| crystal | symmetry | case | theory | remark | result |
|---|---|---|---|---|---|
| clean W(110) surface | - | 1-hexyne adsorbed, surface cell area 1.13 nm² | r2SCAN+rVV10 | - | shortest distance from the molecule's C to the surface's W 2.14 Å; elongation of the molecule's most stretched C-C bond on adsorption 19 %; net Bader charge of the adsorbed molecule -1.31 e |
| low-cristobalite SiO2(101) with 4.9 single silanol groups per square nanometre | - | reaction O-AlMe(OiPr)* → O-AlHMe* + Me2C=O (β-hydride elimination; following O-H* + AlMe2(OiPr) → O-AlMe(OiPr)* + CH4; the grafted Al is bonded to one O and one OH of the surface), 1.63 nm² supercell | transition-state theory on rev-vdW-DF2//r2SCAN+rVV10 | not checked against measurements; a higher saddle may lie on the way; the products lie above the transition state | log10 of the rate constant of crossing the barrier in s⁻¹ (100 °C) -15.6; log10 of the rate constant of crossing the barrier in s⁻¹ (200 °C) -9.5; log10 of the rate constant of crossing the barrier in s⁻¹ (300 °C) -5.4; log10 of the rate constant of crossing the barrier in s⁻¹ (400 °C) -2.6 |
| amorphous InGaZnO4 (cooled at 270 K/ps) | - | Ga atom (bonded to 4 O; 3.12 Å from the defect) at an O vacancy (charge +2; the missing O was bonded to 1 In, 1 Ga and 1 Zn; nearest metals In at 1.9 Å, Zn at 2.0 Å, Ga at 2.5 Å, Ga at 3.1 Å and Ga at 3.3 Å) | HSE06 on r2SCAN geometries | such values missed their lab check; a learned potential made the glass | quadrupole coupling C_Q of ⁷¹Ga 29.7 MHz |
| Mo thermal ALD on Mo(110) with MoO2Cl2 as the precursor and CH3CH(CH3)OH as the co-reactant | - | doses: 10 Pa for 2 s then 100 Pa for 10 s, with 5 s purges | a mean-field microkinetic model on rev-vdW-DF2 (worse than guessing on published processes) | this model missed its lab check; saturation is unsure, as dense layers rebuild the surface; no growth of Mo; that may be false, as this functional puts deposition too far uphill | net Mo growth per cycle (200 °C) 0.00 atoms/nm² |
| bare Ru(0001) | - | reaction [C5H6O2]H* + Ru(EtCp)(dmpd) → [C5H6O2]Ru(EtCp)* + Hdmpd (Ru(EtCp)(dmpd) = (2,4-dimethylpentadienyl)(ethylcyclopentadienyl)ruthenium) at a full inhibitor layer of acetylacetone (enol) (bound by Hacac → C5H7O2* + ½ H2; 2.5 per nm²), less one molecule per cell,, 1.57 nm² cell, gas at 10 Pa | transition-state theory on optB88-vdW//r2SCAN+rVV10 | not checked against measurements; the product can fall back, so it assumes a further step that takes 1 s; with estimated vibrations | log10 of the net rate per site in s⁻¹, ignoring competing reactions (150 °C) -13.5; log10 of the net rate per site in s⁻¹, ignoring competing reactions (250 °C) -13.6; log10 of the net rate per site in s⁻¹, ignoring competing reactions (350 °C) -12.1 |
| bare TiN(100) | - | reaction WCl5 → WCl4* + Cl* at a full inhibitor layer of aniline (bound by aniline → C6H6N* + ½ H2; 4.5 per nm²), less one molecule per cell,, 1.78 nm² cell, gas at 10 Pa | transition-state theory on r2SCAN+rVV10 | not checked against measurements; from a constrained structure, not a true saddle; the adsorbed precursor is ionized, so this holds only at about one per cell; with estimated vibrations | log10 of the net rate per site in s⁻¹, ignoring competing reactions (250 °C) 4.1; log10 of the net rate per site in s⁻¹, ignoring competing reactions (400 °C) 4.0; log10 of the net rate per site in s⁻¹, ignoring competing reactions (550 °C) 4.0 |
| silicon (100) surface (2×1) whose dimers each carry one hydrogen atom and one OH group, with all the groups on the same side of the row | - | surface Si atom (bonded to H and 2 Si, and to C of the adsorbate; 1.4 Å below the adsorbate-free surface's top heavy atom) beside reacted benzaldehyde (inserted into a surface Si-Si bond), θ = 0.85 nm⁻² | PBEsol ΔSCF on r2SCAN+rVV10 geometries | its lab check passed, but had no case like this; other products may be lower | core-level Si 2p3/2 binding energy (from the vacuum level of the adsorbate-free surface, calibrated to one measured line) 103.99 eV; core-level Si 2p3/2 binding-energy shift (relative to the substrate's own line) 0.28 eV |
| clean Cu(111) surface | - | reaction SiMe2(tBu)(NMe2) → SiMe2(tBu)* + NMe2* (SiMe2(tBu)(NMe2) = (tert-butyl)(dimethylamino)dimethylsilane), surface cell area 0.88 nm² | optB88-vdW//r2SCAN+rVV10 | not checked against measurements | reaction energy (from the separated reactants to the adsorbed products) -0.15 eV |
| gas-phase dissociative electron attachment e⁻ + RuMeF2 → RuMeF + F⁻ | - | - | B2GP-PLYP-D3(BJ)//ωB97X-D3(BJ) | not checked against measurements | thermochemical threshold energy at 0 K 1.32 eV |
| SiH4 on amorphous Si3N4 (4.3 NH2 and 4.3 NH per nm²) | - | not dissociated, surface concentration 0.86E14 cm-2 | r2SCAN+rVV10 | one small patch, and a learned potential made the glass; the surface is metastable, as it has a lower form | deformation energy of the surface 0.02 eV; deformation energy of the adsorbate 0.03 eV; interaction energy of the deformed adsorbate and surface -0.42 eV; nonlocal dispersion term of the adsorption energy -0.20 eV; zero-point energy change on adsorption 0.06 eV; highest harmonic wavenumber of the adsorbate 2267 cm-1 |
| gas-phase reaction Rh(EtCp)(chd) → Rh(cyclo[CH2CHCHCHCHCH]) + EtCpH | - | EtCpH: 1-ethylcyclopentadiene, chd: 1,3-cyclohexadiene | ωB97M(2)//PBE0-D3(BJ) | the same calculation in ωB97M-V missed its lab check on main-group barriers; the saddle lies below the separated products | activation enthalpy at 298 K (one step) 308.8 kJ/mol |
| wurtzite-structure GaN containing 8.33 at.% calcium and 8.33 at.% titanium relative to total cations | - | fully relaxed, single Ga40Ca4Ti4N48 SQS | r2SCAN+rVV10 | - | mean Born effective charge of N (perpendicular to c) -2.72 e; mean Born effective charge of N (along c) -2.88 e |
| a-In-Ga-Zn-O (In:Ga:Zn = 2:1:1) containing an O_i defect | - | at a site where it rests at charge 0 as a peroxide ion, with O bonded to In at 2.25 Å, In at 2.30 Å, In at 2.63 Å, and O bonded to In at 2.18 Å, In at 2.29 Å, In at 2.30 Å | HISS | a learned potential made the glass; not checked against measurements, and a related check on crystals missed; a single hole may be bound too weakly; one site in one model; includes a lasting rearrangement of the glass | transition level below conduction band (0/-1) 0.70 eV; transition level below conduction band (-1/-2) 2.26 eV; transition level above valence band (0/-1) 2.46 eV; transition level above valence band (-1/-2) 0.90 eV |
| single Ru-for-Ni substitution 4.0 Å under the mixed Ni–Si termination of NiSi(111) | - | indices refer to a cell with b < a < c | BEEF-vdW on rescaled rev-vdW-DF2 geometries | the same calculation in rev-vdW-DF2 missed its lab check on pure metals | substitution energy (Ru taken from solid Ru, Ni returned to ferromagnetic solid Ni) 0.02 eV |
| HfO2 (hafnium oxide) | P4_2/nmc, tetragonal | substitutional magnesium on the hafnium site | r2SCAN with HSE06 band edges | - | zero phonon line (electron capture at charge +2) 5.40 eV; relaxation energy (electron capture at charge +2) 4.04 eV; mean phonon energy (electron capture at charge +2) 54 meV; classical barrier to nonradiative capture (electron capture at charge +2) 0.11 eV; emission width at 300 K (electron capture at charge +2) 1.25 eV |
| the reaction CH2CHCH* → CHCHCH* + H* on Al-terminated θ-CuAl2(001) | - | - | rev-vdW-DF2 | this method missed its lab check | activation barrier from the adsorbed reactant 1.11 eV |
| RuCl(CO)2 adsorbate on RuAl(100), Al-terminated | - | - | rev-vdW-DF2 | this method missed its lab check | formation energy (against Ru(s), CH4(g), H2O(g), HCl(g) and H2(g)) 0.87 eV |
| the reaction CH3NH* → CH2NH* + H* on Si-terminated hexagonal MoSi2(10-11) | - | - | r2SCAN+rVV10//rev-vdW-DF2 | not checked against measurements | reaction energy (each species adsorbed separately) 0.13 eV |
| a-InGaZnO (In:Ga:Zn = 1:3:2) | - | In atom (bonded to 5 O; 2.77 Å from the defect) at interstitial H (charge -1; as a hydroxyl; nearest metals Zn at 2.4 Å, In at 2.7 Å, Ga at 2.7 Å, Zn at 2.7 Å and In at 2.8 Å) | DFT (r2SCAN) | not checked against measurements; a learned potential made the glass; metals trap two of the electrons, and in HSE06 such forms are almost never as stable as charge +1; includes a lasting rearrangement of the glass; without the cell's charged background, about 0.2 eV higher per unit of positive charge; with the core hole its sign may differ | initial-state In 1s binding-energy shift (relative to its element's mean in the defect-free film) 0.34 eV; initial-state In 1s binding-energy shift (relative to the same atom without the defect) 0.10 eV |
| the aqueous equilibrium [Zr(H3SiO4)(OH)3(H2O)2] ⇌ [Zr(H3SiO4)(OH)4(H2O)]⁻ + H⁺ | - | ligand, in any protonation state: silicate | DLPNO-CCSD(T)/CBS//B3LYP-D4 plus ωB97M-V/SMD solvation with no outer waters and a literature proton hydration energy | the same calculation in ωB97M-V/SMD missed its lab check; the method's mean absolute error on like measurements is 4.4 log units | pKa at 25 °C 9.8 |
| reaction RhO(cod)* → RhO* + cod* on Rh(111) | - | cod: 1,5-cyclooctadiene | optB88-vdW//rev-vdW-DF2 | this method puts whole depositions too far uphill | reaction energy (each species adsorbed separately) 1.18 eV |
| bare Ge(001)-2×1 surface | - | reaction Ge2H6(g) → Ge2H5* + H* (dissociative adsorption) at neighbouring atoms of two dimers in one row (bare Ge and bare Ge), 2.56 nm² supercell | r2SCAN+rVV10 | - | Ge-Ge distance at the transition state (a bond that the reaction forms) 2.91 Å; H-Ge distance at the transition state (a bond that the reaction forms) 1.82 Å; Ge-H distance at the transition state (a bond that the reaction breaks) 1.77 Å; lower bound on the transition state's imaginary frequency 170 cm-1 |